Simulation summary

Q: What does r2SCAN+rVV10 give for ordered Mg0.25Zn0.75Te0.25S0.75 [P3m1, No. 156]?
A: The volume per atom is 22 A^3/atom.

Task: estimate the r2SCAN result for Sc4Al2O9 [P-3c1].
Answer: volume per atom 11 A^3/atom